Computed values

According to r²SCAN+rVV10, SrCa3Te4 [Cmmm] has a ⟨q<sub>Bader</sub>⟩(Sr) of 1.47 e, a ⟨q<sub>Bader</sub>⟩(Ca) of 1.48 e and a ⟨q<sub>Bader</sub>⟩(Te) of -1.48 e.